| formula | case | theory | remark | result |
|---|---|---|---|---|
| Bi substituting for Si at the β-Si<sub>3</sub>N<sub>4</sub>/Si(111) interface | 2D concentration of 1.95×10¹⁴ atoms per cm² | r2SCAN | a nearly equal site gives another shift; an idealized interface; this method failed its lab check | total energy with the impurity replacing Si in the interior of Si minus that with it at the main interface site 0.69 eV; energy change on moving the solute from the main interface site to a substitutional site in the 6th Si atomic layer 0.63 eV; E(Si site, 3rd atomic layer of Si) − E(main interface site) 0.09 eV; energy at the substitutional site in the second Si atomic layer relative to the main interface site 0.59 eV; relative energy E<sub>rel</sub> on a lattice site in the 1st atomic plane of Si (main interface site taken as zero) 0.00 eV; relative energy of a dopant substituting for Si in bulk beta-Si<sub>3</sub>N<sub>4</sub> (main interface site = 0) 6.76 eV |
| P63/mmc Ti(0001) on Fm-3m VN(100) | - | r2SCAN+rVV10 | - | interfacial work of separation 4.20 J/m^2; shortest interatomic distance across the interface 1.98 Å; ΔΦ (film relative to the substrate) 0.94 eV |
| B_Si substitutional defect at the Si(111)/C49-TiSi<sub>2</sub>(131) interface | 2D concentration of 0.65×10¹⁴ atoms per cm² | r2SCAN | another sort of site lies lower; an idealized interface; this method failed its lab check | energy of segregation from the silicon interior to the interface -0.51 eV; segregation energy from bulk C49-TiSi<sub>2</sub> -0.01 eV; n-type SBH modulation by the interfacial dopant, relative to the undoped contact 0.01 eV |
| rhombohedral HgIn(01-12)/orthorhombic ZrSi(001) junction | - | r2SCAN+rVV10 | - | interfacial work of separation 1.82 J/m^2; shortest interatomic distance across the interface 2.75 Å; ΔΦ (film relative to the substrate) 0.47 eV |
| InP/In<sub>0.5625</sub>Al<sub>0.4375</sub>As<sub>0.75</sub>P<sub>0.25</sub> heterojunction, (001) orientation, at the in-plane lattice constant of InP | - | HSE06 + spin-orbit coupling | - | conduction band offset (second layer relative to the first layer) 0.242 eV; valence band offset (first layer relative to the second layer) -0.146 eV; calculated bandgap of the first layer 1.384 eV; calculated bandgap of the second layer 1.480 eV |
| Ti<sub>3</sub>Rh<sub>5</sub>/H-terminated diamond(110) metal-semiconductor junction | - | r2SCAN | - | areal energy density of the interface 1.27 J/m^2 |
| trigonal Nd<sub>2</sub>O<sub>2</sub>Se(01-11)/tetragonal LaCuOSe(101) junction | - | r2SCAN+rVV10 | - | interfacial work of separation 0.57 J/m^2; shortest interatomic distance across the interface 2.41 Å; interface dipole Δ -0.23 eV |
| cubic LaPd<sub>3</sub>(110)/cubic CdSe(110) junction | - | r2SCAN+rVV10 | this method failed a lab check: work of separation | interfacial work of separation 1.87 J/m^2 |
| Cr(110)/SrO(001) stack | - | r2SCAN+rVV10 | this method failed a lab check: a work of adhesion's change between two substrates | interfacial work of separation 1.18 J/m^2; work of adhesion W<sub>ad</sub> (at most 2γ_metal) 1.18 J/m^2; contact angle 129 ° |
| zinc-blende ZnTe(110)/fluorite-type RaF<sub>2</sub>(110) junction | - | r2SCAN+rVV10 | - | interfacial work of separation 0.64 J/m^2; shortest interatomic distance across the interface 2.02 Å; interface dipole Δ 1.88 eV |
| Cr(110)/BaO(001) stack | - | r2SCAN+rVV10 | - | vertical distance across the interface 2.46 Å |
| AuIn2 on AlN(000-1) | - | r2SCAN with HSE06 band edges | this method failed its lab check | electron barrier height 3.51 eV; hole barrier height 2.10 eV |
| hexagonal ScB<sub>2</sub>(0001)/monoclinic ZnAs<sub>2</sub>(010) junction | - | r2SCAN+rVV10 | - | shortest interatomic distance across the interface 2.58 Å; interface dipole Δ -0.96 eV |
| MoN/β-Ga<sub>2</sub>O<sub>3</sub>(100) metal-semiconductor junction | - | r2SCAN with HSE06 band edges | this method failed its lab check | electron barrier height 0.05 eV; hole barrier height 4.13 eV |
| Pt<sub>3</sub>Sc/ZrO<sub>2</sub> | - | r2SCAN | a learned potential made the glass; this method failed a lab check: effective work function on HfO₂ | Φ<sub>m</sub>,eff 4.431 eV |
| P-3m1 Mg3Sb2(0001) on Ibam SiS2(010) | - | r2SCAN+rVV10 | - | interfacial work of separation 0.26 J/m^2; shortest interatomic distance across the interface 2.69 Å; interface dipole Δ 0.71 eV |